* Ta2Ga2O2BrCl7 [P1]: SevenNet-l3i5 (machine-learned potential) (remark: doubtful: it includes the strain energy of another functional's geometry) mixing energy relative to TaGaOCl4 and TaGaOBr4 in the C2 structure -3.921 meV atom⁻¹
* monoclinic Co2Pt3Ni4 [C2/m], (100) face, film thickness 10.4 Å: HISS (remark: doubtful: it includes the strain energy of another functional's geometry) surface energy γ 1.71 J/m^2
* monoclinic Al6PAs5 [C2], (100) face, film thickness 17.9 Å: HSE06 calculated minimum direct band gap 1.621 eV
* trigonal Sr3HfV2O9 [P-3m1], chromium substituting for vanadium, substitution level 1/4: PBEsol density of electronic states g(E) within roughly 0.4 eV on either side of the Fermi level 0.251 states/eV per atom, near-EF spin polarization 15.20 %, net μ_spin per cell 4.033 μB, largest single-site spin moment (m_max) 2.073 μB
* hexagonal Hf3C2Si [P63/mmc], neutral boron interstitial defect, 36-atom host supercell, chemical potentials taken from the elemental phases: BEEF-vdW (remark: doubtful: it includes the strain energy of another functional's geometry) E_form -0.25 eV
* tetragonal WMo8 [I4/mmm], neutral molybdenum vacancy defect (next to 8 Mo), 27 atoms per supercell: BEEF-vdW (remark: doubtful) density of electronic states g(E) within roughly 0.4 eV on either side of the Fermi level 0.693 states/eV per atom
* tetragonal Sr2ZnGa4Ge3 [P-4m2]: r2SCAN density of electronic states g(E) within roughly 0.4 eV on either side of the Fermi level 0.269 states/eV per atom
* triclinic ordered Ge1.5Si2.5C3 [P1]: GFN1-xTB (tight binding) density of electronic states g(E) within roughly 0.4 eV on either side of the Fermi level 0.081 states/eV per atom